First-principles data

With anisotropic Eliashberg theory in PBEsol, we obtain for L11 CuNi an anisotropic Eliashberg T_c of 0.0 K. With anisotropic Eliashberg theory in PBEsol, we obtain for tetragonal LaNi2P2 (I4/mmm) an anisotropic Eliashberg T_c of 0.2 K. Calculations on rhombohedral Al3NiZr2 (R-3m) with anisotropic Eliashberg theory in PBEsol yield an anisotropic Eliashberg T_c of 0.4 K.